DFT results

1. Pt adatom on Al(111): r2SCAN+rVV10 minimum adatom–Al distance in the ground-state adsorption geometry 2.36 angstrom, adatom z coordinate at its ground-state site, with the clean surface's topmost atom at z = 0 1.62 angstrom, abs(μ<sub>spin</sub>) on the adatom (Hirshfeld, lowest site) 0.00 μB, ΔE<sub>hcp</sub>-fcc 0.074 eV
2. amorphous Ga2O3, one H2O molecule, at one cell's lowest site, centred 2.59 Å from the nearest atom of the undisturbed glass, closest contact H to O 1.43 Å: r2SCAN+rVV10 (remark: not checked against measurements; a learned potential made the glass; bonds of the glass change; for the intact gas, which may also react with the glass) ΔE<sub>sol</sub> (free gas → dissolved state, negative if exothermic) -1.02 eV, zero-point energy correction to the solution energy 0.09 eV
3. β-N<sub>4</sub>Si<sub>3</sub> (#176), Rh substituting for Si, overall spin moment 2 μB when the defect charge is -1, 3 μB when it is -2: HSE06 (remark: such barriers missed their lab check, and real ones can be far lower) classical barrier to electron trapping by the defect in charge state -1, from configuration-coordinate curves 0.71 eV, Marcus-theory energy barrier to electron capture, initial charge -1 0.79 eV, Marcus-theory energy barrier to hole capture, initial charge -2 1.86 eV
4. reaction ZrCpCl* → ZrCl* + (Cp)* on Si-terminated ZrSi2(021) (axes c < a < b): harmonic transition-state theory on optB88-vdW//rev-vdW-DF2 (remark: the same calculation in rev-vdW-DF2 missed its lab check on barriers; DFT didn't follow the whole path) log10(k<sub>f</sub>/s⁻¹) at 200 °C -3.9, log10(k<sub>f</sub>/s⁻¹) at 300 °C -0.8, log10(k<sub>f</sub>/s⁻¹) at 400 °C 1.4, log10(k<sub>rev</sub>/s⁻¹) at 300 °C, per site at unit coverages 7.6
5. orthorhombic PtSi (#62), N interstitial: RPBE + defect scattering theory (remark: not checked against measurements; the crystal distorts easily, so it may depend on the cell; a host atom left its site as it relaxed) Δρ<sub>0</sub>,avg/c in the dilute limit 39.8 μΩ cm per at.%
6. 3R-MoS<sub>2</sub> (#160), Co substituting for Mo, chemical potentials referenced to the elemental phases: HSE06 (remark: a hybrid suits this metal reservoir poorly; not checked against measurements) formation energy for E<sub>F</sub> in the middle of the band gap 3.99 eV, favoured charge state with the Fermi energy at the middle of the band gap -1 e, formation energy E<sub>f</sub> of the defect with charge 0 for a Fermi level at the top of the valence band 4.28 eV, formation energy E<sub>f</sub> of the defect with charge -1 for a Fermi level at the top of the valence band 4.66 eV, formation energy E<sub>f</sub> of the defect with charge -2 for a Fermi level at the top of the valence band 5.50 eV
7. Al<sub>2</sub>O<sub>3</sub>(0001) (α phase, clean surface), O atom (bonded to H and C) of intact adsorbed acetic acid, areal coverage of 0.73 per square nanometer: PBEsol ΔSCF on r2SCAN+rVV10 geometries (remark: not checked against measurements; at best metastable, as a reacted form is lower; less sure, as electrons probably drifted into a level that the hole pulls down) O 1s binding energy shift relative to O bonded to H and C in gas-phase AcOH 0.71 eV
8. hexagonal GaN, defect pair of Al substituting for Ga and the H interstitial, most stable geometry for each charge state: HSE06 (remark: not checked against measurements) relaxation volume in charge state -1 with the Fermi level at the valence band maximum 1.6 Å³, relaxation volume (charge state -1, electron reservoir at the CBM) -4.5 Å³, strain derivative of the defect formation energy, dE_f/dε, for biaxial tension in the (001) plane, q = -1, E<sub>F</sub> at the VBM 28 meV/%, strain derivative of the defect formation energy for uniaxial stress along [100] (tensile strain positive), charge state -1, E<sub>F</sub> at the VBM, minimum over defect orientations 2 meV/%, max ∂E<sub>form</sub>/∂ε for [100] uniaxial stress, tension positive, maximum taken over orientations, charge state q = -1, ε<sub>F</sub> = VBM 13 meV/%
9. reaction BFBr<sub>2</sub>⁺(g) → BBr<sub>2</sub>(g) + F⁺(g): ωB97M-V//ωB97X-D3(BJ) (remark: not checked against measurements) E<sub>diss</sub> at 0 K 13.84 eV
10. amorphous mixed oxide of indium, gallium and zinc in the atomic proportions 1:2:1, O atom (neighbours Ga at 1.89 Å (which has 4 O), In at 2.20 Å (5 O), In at 2.24 Å (5 O); 2.34 Å from the defect) at an O vacancy (charge +1; the missing O was bonded to 3 In; nearest metals In at 2.0 Å, In at 2.2 Å, In at 2.8 Å, Ga at 3.3 Å and Ga at 3.9 Å): HSE06 on r2SCAN geometries (remark: a learned potential made the glass; this form is never the stable one in HSE06) s-projected atomic spin population (PAW sphere) 0.009 electrons, p contribution to the atom's net spin in its projector augmented-wave (PAW) sphere 0.048 electrons
11. tetragonal Cu<sub>2</sub>Sc (#139): r2SCAN + Boltzmann transport (remark: this method missed its lab check) electron-phonon resistivity at 295 K along [100] 11.9 micro-ohm cm, phonon-limited electrical resistivity along c at 295 K 14.4 micro-ohm cm, orientationally averaged phonon-limited resistivity at 295 K 12.6 micro-ohm cm
12. the aqueous cleavage of the Si-F bond of Si(OSiH3)3-F (a cluster model of fluorinated SiO2) by OH⁻, 3 further explicit waters, etchant at 1 mol/L, associative path: PBE0-D3(BJ)/SMD//B3LYP-D4 (remark: this method missed its lab check) reactant-complex free energy at 25 °C, referenced to the free reactants 39.1 kJ/mol, free energy ΔG of the reaction intermediate referenced to infinitely separated reactants (adduct, 25 °C) -16.9 kJ/mol, free energy of the second transition state (Si–F bond breaking) relative to the isolated reactants at 25 °C -6.3 kJ/mol, Gibbs free energy of the product complex relative to the separated reactants at 25 °C -30.1 kJ/mol
13. bare amorphous InGaZnO4, Cl atom (bonded to Ta; Cl-Ta 2.32 Å) of intact adsorbed TaCl5, coverage 0.86 per nm²: HSE06 ΔSCF on r2SCAN+rVV10 geometries (remark: its lab check passed, but had no case like this; one small patch, and a learned potential made the glass; partly dissociated, with a bond stretched by over 18%; a bond of the surface opens) Cl 2p3/2 BE (vs. E<sub>vac</sub> of the adsorbate-free surface, one-point calibration to experiment) 204.61 eV
14. the transition state of the gas-phase reaction Si(CH3)3(NHSi(CH3)3) + cyclo[OSiH2OSiH2OSiH2] → Si(CH3)3(NHSiH2OSiH2OSiH2OSi(CH3)3), singlet path; second reactant: a molecular model of a siloxane ring of three Si; surface modeled: silica: ωB97X-D3(BJ) magnitude of ν<sub>imag</sub> 81 1/cm, Hirshfeld group charge Q of the atoms originating from the first reactant 0.17 e
15. gas-phase decomposition of the SiF(OH)⁻ anion to OH⁻ and neutral SiF: ωB97M-V//ωB97X-D3(BJ) (remark: not checked against measurements; more diffuse functions might bind the anion more; the ion is at best metastable) E<sub>diss</sub> at 0 K 3.70 eV
16. AlMe2Cl adsorbed on the bare Re(0001) surface, intact molecule, surface coverage 0.95 nm^-2: vdW-DF2 (remark: the same calculation in r2SCAN+rVV10 missed its lab check; at best metastable, as a reacted form is lower in r2SCAN+rVV10) adsorption energy relative to ½ [AlMe2Cl]2 -0.46 eV
17. amorphous SiO2 with 4.1 OH per nm², reaction [C4H10O3P]* + Mo(CO)6 → [C4H10O3P]Mo(CO)5* + CO at a full inhibitor layer of butylphosphonic acid (bound by BuPO3H2 + OH* → PC4H10O3* + H2O; 3.4 per nm²), less one molecule per cell,, 1.45 nm² cell: optB88-vdW//r2SCAN+rVV10 (remark: not checked against measurements; one patch of a glass that a learned potential made; the slab has a lower form) ΔE<sub>rxn</sub> (separated reactants → adsorbed products) -0.43 eV
18. nitrogen incorporated in place of oxygen in an amorphous In-Zn-O network (In-to-Zn ratio of 1 to 5), oxygen position formerly bound to one zinc (1.94 Å) and two indium atoms (2.09, 2.25 Å): DD-PBE0 (remark: a learned potential made the glass; not checked against measurements, and a related check on crystals missed; one site in one model; may include the glass's own relaxation) transition level ε(+/-) measured down from the CBM 0.61 eV, transition level ε(+/-) measured from the VBM 2.22 eV
19. the gas-phase dissociation Ni(NH2)⁺ → Ni + NH2⁺: ωB97M-V//ωB97X-D3(BJ) (remark: not checked against measurements; the double hybrid and the other functionals disagree) E<sub>diss</sub> at 0 K 6.37 eV
20. Ir(211) with adsorbed CH<sub>3</sub>CH<sub>2</sub>C(O)CHCCC: rev-vdW-DF2 net atoms-in-molecules (AIM) charge of the adsorbate -0.83 e, work function change upon adsorption at one adsorbate per 1.09 nm² -0.80 eV, ω<sub>max</sub> of the adsorbate (harmonic) 3058 1/cm
21. TaCl<sub>5</sub>(ads) on TaSi<sub>2</sub>(10-12) with Si termination: rev-vdW-DF2 ZPE change on adsorption 0.03 eV, net atoms-in-molecules (AIM) charge of the adsorbate -1.41 e, work function change upon adsorption at one adsorbate per 1.53 nm² 0.49 eV, ω<sub>max</sub> of the adsorbate (harmonic) 316 1/cm
22. Al(N(CH<sub>3</sub>)<sub>2</sub>)I* on Al-terminated Al<sub>3</sub>Ta(110): r2SCAN+rVV10//rev-vdW-DF2 (remark: the same calculation in rev-vdW-DF2 missed its lab check) ΔE<sub>f</sub> (vs. Al(s), CH<sub>4</sub>(g), NH<sub>3</sub>(g), HI(g), H<sub>2</sub>(g)) -1.10 eV
23. Si(100)-(2×1) with the dangling bond of each dimer atom saturated by H, band of the antisymmetric deformation of CH3 bonded to C (2 modes per cell) at the reacting site after the step Si-H* + Si(nPr)(OMe)3 → Si-Si(nPr)(OMe)2* + MeOH, 1.2 nm² surface cell: rev-vdW-DF2 (remark: not checked against measurements; the product may have lower forms) integrated IR absorption intensity per cell, polarised along the surface normal 3.3 km/mol
24. an isolated pair of neutral O and La atoms, lowest electronic state found, relative to the separate atoms: scalar-relativistic MP2 (remark: not checked against measurements) V(r = 0.2 Å) 8129.1 eV, V(r = 0.25 Å) 4993.6 eV, V(r = 0.4 Å) 1633.0 eV, V(r = 0.45 Å) 1178.0 eV, V(r = 0.5 Å) 864.1 eV, V(r = 0.6 Å) 493.5 eV
25. Si_C defect near the polar-face SiO<sub>2</sub>/4H-SiC interface, interface 1: SiO<sub>2</sub> on Si-face 4H-SiC(0001), depth in SiC: 3.8 Å, nearest neighbors of site: 4 Si: HSE06 (remark: one site in one model; one charge is only metastable; this method missed its lab check) vertical (+2 → +1) level relative to the valence band maximum of 4H-SiC 0.07 eV, E(q = +1, geometry of q = +2) − E(q = +1, relaxed geometry) 0.36 eV, ΔQ (+2/+1) 0.9 amu^½ Å
26. (111)-oriented TiN with O on every N site of the next growth layer and H attached to one of every three such O atoms, C atom (in C6H16N, which has no bond to the surface; bonded to 3 H and C; one of 3 alike) of reacted NEt3 (turned into C6H16N (with H from the slab, with no bond to the surface)), areal coverage of 1.08 per square nanometer: r2SCAN ΔSCF on r2SCAN+rVV10 geometries (remark: not checked against measurements; an idealized termination; other products may be lower) initial-state part of the C 1s shift (relative to C bonded to 3 H and C in gaseous NEt3, after adding the adsorbate-free surface's work function) 1.18 eV
27. isolated system of one neutral strontium atom and one neutral mercury atom, lowest electronic state found, unrestricted calculation: scalar-relativistic r2SCAN expectation value of S² at a separation of 0.8 Å 2.03, expectation value of S² at a separation of 0.9 Å 2.02, expectation value of S² at a separation of 1 Å 2.02, expectation value of S² at a separation of 1.1 Å 2.02, expectation value of S² at a separation of 1.2 Å 2.01, expectation value of S² at a separation of 1.3 Å 2.01
28. gaseous Ir(hfac)⁻, doublet, anion of: (hexafluoroacetylacetonato)iridium: ωB97M-V//ωB97X-D3(BJ) (remark: spin-contaminated) quartet-state electronic energy with respect to the doublet state 0.38 eV
29. fluorite CaF<sub>2</sub>, defect pair of O substituting for F and the H interstitial, charge 0, C3v symmetry, local vibrational mode: the highest of 2, mainly a stretch of O-H: r2SCAN Δω<sub>harm</sub> (H→D at the defect) -1016.4 1/cm, harmonic isotopic frequency ratio ω_H/ω<sub>D</sub> (D substituted for the H atom of the defect) 1.373, Δω<sub>harm</sub> (¹⁶O → ¹⁸O at the defect O) -12.6 1/cm
30. transformation of H<sub>2</sub>O<sub>2</sub> plus Si(OH)<sub>2</sub>(SiH<sub>3</sub>)<sub>2</sub> into H<sub>2</sub>O plus Si(OH)<sub>2</sub>(SiH<sub>3</sub>)(OSiH<sub>3</sub>) under aqueous conditions, solutes in molecular (undissociated) form, 1 M in pure water, implicit solvation only: DLPNO-CCSD(T)/CBS//B3LYP-D4 plus ωB97M-V/SMD solvation (remark: checked against only a few measurements) ΔG of reaction (25 °C) -556.0 kJ/mol
31. the reaction cyclo[CCCH2CH2CCHCHCH2]* → cyclo[CCCH2CHCCHCHCH2]* + H* on Rh(211): r2SCAN+rVV10//rev-vdW-DF2 (remark: not checked against measurements; the slab's lower magnetic state isn't used) reaction energy at infinite separation of the adsorbed species -0.19 eV
32. clean Mo(110), reaction MoO2Cl2 → MoO2Cl* + Cl* at a full inhibitor layer of benzenethiol (bound by PhSH → C6H5* + S* + ½ H2; 2.0 per nm²), in-plane cell area 1.54 nm², pressure of the gas 10 Pa: transition-state theory on rev-vdW-DF2//r2SCAN+rVV10 (remark: not checked against measurements; an upper limit; with estimated vibrations) log10 γ (γ = reaction probability per collision) at 400 °C 0.0